First-principles data

Crystal; Symmetry; System; Functional; Remark; ΔE_sub [eV]
TiPt3Si4; Pm; Ga substituting for Si (site 2 of 4), 1 in 16; GGA-PBE; -; 0.0
K2NiF4-type MgRb2F4; -; gold replacing magnesium (Au_Mg), 1 in 5; RPBE; doubtful: it includes the strain energy of another functional's geometry; 8.2
Mg-Al compound Mg2Al5; I4/mmm; cadmium replacing magnesium (Cd_Mg), 1 in 10; GGA-PBEsol; -; 0.2
tungsten molybdenum sulfide WMo3S8; P-6m2; bismuth replacing sulfur (Bi_S) (site 1 of 4), 1 in 24; GGA-PBE; doubtful: it includes the strain energy of another functional's geometry; 2.8